Within DFT (PBEsol), orthorhombic HfGe2SiO8 (space group Pmmm) (+1% [001] uniaxial strain) is found to have a maximum first-shell bond length around oxygen of 2.043 angstrom and a mean strain normal to the load axis of -0.082 %.

Within DFT (PBE), orthorhombic Cu2NiO4 (space group Imma) (under biaxial strain of -1% in the (001) plane) is found to have a maximum first-shell bond length around oxygen of 1.984 angstrom and a lattice strain Δd/d0 of the (001) planes of 1.431 %.

Within DFT (PBEsol), monoclinic CdZn2O3 (space group Cm) (under biaxial strain of +3.6% in the (001) plane) is found to have a maximum first-shell bond length around oxygen of 2.200 angstrom and a lattice strain Δd/d0 of the (001) planes of -3.367 %.

Within DFT (PBE), ScTaO4 (space group P21) (+0.5% uniaxial strain along [100]) is found to have a maximum first-shell bond length around oxygen of 2.233 angstrom and a mean strain normal to the load axis of -0.143 %.

Within DFT (PBE), orthorhombic ZrTi3O8 (space group C222) (under biaxial strain of +2.4% in the (010) plane) is found to have a maximum first-shell bond length around oxygen of 2.103 angstrom and a lattice strain Δd/d0 of the (010) planes of -3.126 %.

beta-HfMo2O8 (space group C2/c) (under biaxial strain of -1% in the (001) plane) was studied in DFT (PBEsol), where its maximum first-shell bond length around oxygen equals 2.400 angstrom and its lattice strain Δd/d0 of the (001) planes equals 0.741 %.

Within DFT (PBE), monoclinic BiGaO3 (space group C2/m) (-0.8% [001] uniaxial strain) is found to have a maximum first-shell bond length around oxygen of 2.130 angstrom and a mean strain normal to the load axis of 0.200 %.

TiO2-II (space group Pbcn) was studied in DFT (PBE), where its maximum first-shell bond length around oxygen equals 2.125 angstrom.

monoclinic Hf2N2O (space group C2/c) (under biaxial strain of -2% in the (001) plane) was studied in r2SCAN meta-GGA, where its maximum first-shell bond length around oxygen equals 2.298 angstrom and its lattice strain Δd/d0 of the (001) planes equals 1.836 %.

Within DFT (PBE), monoclinic SnSi3O8 (space group C2) (pressure: 5 GPa) is found to have a maximum first-shell bond length around oxygen of 1.643 angstrom and a ΔV/V of -20.59 %.

perovskite YCrO3 (under biaxial strain of +3% in the (001) plane) was studied in DFT (PBEsol) (remark: not the ground state), where its maximum first-shell bond length around oxygen equals 2.291 angstrom and its lattice strain Δd/d0 of the (001) planes equals -2.925 %.

monoclinic HfWTi2O8 (space group Cm) (+4.5% [010] uniaxial strain) was studied in r2SCAN meta-GGA, where its maximum first-shell bond length around oxygen equals 2.247 angstrom and its mean strain normal to the load axis equals -1.039 %.

Within DFT (PBE), orthorhombic MgZn2O3 (space group Cmc2_1) (under biaxial strain of -2% in the (010) plane) is found to have a maximum first-shell bond length around oxygen of 2.006 angstrom and a lattice strain Δd/d0 of the (010) planes of 2.103 %.

monoclinic GaAlO3 (space group Cm) (under biaxial strain of -1.5% in the (001) plane) was studied in DFT (PBEsol), where its maximum first-shell bond length around oxygen equals 2.032 angstrom and its lattice strain Δd/d0 of the (001) planes equals 0.985 %.

monoclinic HfSn3O8 (space group Pm) (-0.8% [100] uniaxial strain) was studied in DFT (PBE), where its maximum first-shell bond length around oxygen equals 2.158 angstrom and its mean strain normal to the load axis equals 0.025 %.

Within DFT (PBE), monoclinic Pb3ZrTi2O9 (space group Pm) (under biaxial strain of +1.6% in the (010) plane) is found to have a maximum first-shell bond length around oxygen of 2.150 angstrom and a lattice strain Δd/d0 of the (010) planes of -1.174 %.